Computed values

PET-OMat-S (machine-learned potential) gives ZrMo2Si3C6 in P3m1 a lowest zone-centre optic mode frequency (negative when imaginary) of 22.45 1/cm.
PET-OMat-S+D3(BJ) (machine-learned potential) gives C20H12N4S4 in C2/c (at 1 GPa) a lowest zone-centre optic mode frequency (negative when imaginary) of 35.81 1/cm.
MACE-MPA-0+D3(BJ) (machine-learned potential) gives Mg2Mn2S3Te in R3m a lowest zone-centre optic mode frequency (negative when imaginary) of 25.85 1/cm.
PET-OMat-S (machine-learned potential) predicts that NiGaSe$_{2}$ in P$\bar{4}$m2, tetragonal has a lowest zone-centre optic mode frequency (negative when imaginary) of 70.29 1/cm.
PET-OMat-S (machine-learned potential) predicts that Cd$_{6}$S$_{5}$Se in P31m, trigonal has a lowest zone-centre optic mode frequency (negative when imaginary) of 41.83 1/cm.
rVV10 predicts that C$_{38}$H$_{22}$ in P2$_{1}$/c, monoclinic (remark: doubtful: the cell isn't fully relaxed) has a lowest zone-centre optic mode frequency (negative when imaginary) of 31.75 1/cm.
PBEsol predicts that AlTi4W5 in P4/mmm has a lowest zone-centre optic mode frequency (negative when imaginary) of 41.24 1/cm.
PET-OMat-S (machine-learned potential) predicts that Fe$_{3}$CoPdCu in P3m1, trigonal has a lowest zone-centre optic mode frequency (negative when imaginary) of 112.7 1/cm.
EAM (force field) predicts that Fe$_{3}$CoPtNi$_{7}$ in Pmmm, orthorhombic has a lowest zone-centre optic mode frequency (negative when imaginary) of 87.25 1/cm.
MACE-MPA-0 (machine-learned potential) gives Ba$_{2}$ScTaO$_{6}$ in P4/mmm, tetragonal a lowest zone-centre optic mode frequency (negative when imaginary) of -106.8 1/cm.
PET-OMat-S (machine-learned potential) predicts that UPt$_{4}$Cu in F$\bar{4}$3m, cubic has a lowest zone-centre optic mode frequency (negative when imaginary) of -28.85 1/cm.
PBEsol gives ScHfNi4Al2 in P-6m2 a lowest zone-centre optic mode frequency (negative when imaginary) of 117.0 1/cm.
r²SCAN gives NaYIn2Br6 in R3 a lowest zone-centre optic mode frequency (negative when imaginary) of 29.34 1/cm.
HSE06 predicts that MgZr$_{3}$N$_{4}$ in Pm$\bar{3}$m, cubic has a lowest zone-centre optic mode frequency (negative when imaginary) of 194.6 1/cm.
PBEsol predicts that Hf$_{2}$VSn in P4/mmm, tetragonal has a lowest zone-centre optic mode frequency (negative when imaginary) of 97.96 1/cm, a reflectance at 589 nm of 49.16 %, a refractive index at 589 nm of 3.954, an extinction coefficient κ (λ = 589 nm) of 2.563, a refractive index at 193 nm of 1.203 and an extinction coefficient κ (λ = 193 nm) of 2.420.
SevenNet-0+D3(BJ) (machine-learned potential) predicts that C$_{4}$H$_{10}$F$_{4}$GeS$_{2}$ in P2$_{1}$/c, monoclinic (at 4.5 GPa) has a lowest zone-centre optic mode frequency (negative when imaginary) of 35.54 1/cm.
HSE06 predicts that ordered Mg$_{0.25}$Zn$_{0.75}$Ni in P4/mmm, tetragonal has a lowest zone-centre optic mode frequency (negative when imaginary) of 128.8 1/cm.
PET-OMat-S (machine-learned potential) gives CoAu$_{4}$Ni$_{2}$Cu in P4mm, tetragonal a lowest zone-centre optic mode frequency (negative when imaginary) of 48.66 1/cm.
MACE-MPA-0 (machine-learned potential) predicts that HgCd$_{5}$S$_{4}$Te$_{2}$ in P3m1, trigonal has a lowest zone-centre optic mode frequency (negative when imaginary) of 18.06 1/cm.
PET-MAD-S 1.6 (machine-learned potential) gives Au$_{2}$CdGeSe$_{3}$Te in Cm, monoclinic a lowest zone-centre optic mode frequency (negative when imaginary) of 28.05 1/cm.
PET-OMAD-S (machine-learned potential) predicts that In$_{4}$AlN$_{3}$As$_{2}$ in Cm, monoclinic has a lowest zone-centre optic mode frequency (negative when imaginary) of 51.79 1/cm.
rVV10 gives C8H7BrO2Ru in P-1 (at 2 GPa) a lowest zone-centre optic mode frequency (negative when imaginary) of 49.04 1/cm.
r²SCAN predicts that HfCu2Zn in P4/mmm (on the lattice of TiCu2Zn) has a lowest zone-centre optic mode frequency (negative when imaginary) of 127.0 1/cm.
MACE-MPA-0 (machine-learned potential) gives Hf$_{2}$FeGe in Cmcm, orthorhombic a lowest zone-centre optic mode frequency (negative when imaginary) of 54.70 1/cm.
MACE-MPA-0 (machine-learned potential) gives ScIn3AlN5 in Imm2 a lowest zone-centre optic mode frequency (negative when imaginary) of 79.08 1/cm.
HSE06 predicts that CdScRhPt in F$\bar{4}$3m, cubic has a lowest zone-centre optic mode frequency (negative when imaginary) of 125.7 1/cm.
vdW-DF predicts that CH$_{4}$ in I$\bar{4}$3m, cubic (at 1 GPa) has a lowest zone-centre optic mode frequency (negative when imaginary) of 244.2 1/cm.
PET-MAD-S 1.6+D3(BJ) (machine-learned potential) predicts that C$_{7}$H$_{10}$N$_{2}$O$_{2}$ in P$\bar{1}$, triclinic (at 6 GPa) has a lowest zone-centre optic mode frequency (negative when imaginary) of 103.7 1/cm.
PBEsol predicts that Fe2Ga3 in P-3m1 has a lowest zone-centre optic mode frequency (negative when imaginary) of 92.54 1/cm.
SevenNet-0 (machine-learned potential) gives TiVInC in P63mc a lowest zone-centre optic mode frequency (negative when imaginary) of 58.50 1/cm.
PET-OMAD-S (machine-learned potential) gives In2Al4N3As3 in Cm a lowest zone-centre optic mode frequency (negative when imaginary) of 45.33 1/cm.
PET-OMat-S (machine-learned potential) gives Pt$_{3}$Ir$_{2}$PdNi$_{6}$ in Pmm2, orthorhombic a lowest zone-centre optic mode frequency (negative when imaginary) of 71.21 1/cm.